HSE06 hybrid DFT run on BaGe7P12 (space group R-3), ε_biax = -1% in the (0001) plane finished: calculated smallest direct gap = 1.792 eV
SOGGA run on ordered Cs2Mg0.5Cd0.5Pb (space group C2/m) finished: calculated smallest direct gap = 0.207 eV
evGW0@r2SCAN run on ZnGa2S4 (space group Fd-3m) finished: calculated smallest direct gap = 2.784 eV
RS-DDH run on CClN (space group I4mm) finished: calculated smallest direct gap = 9.830 eV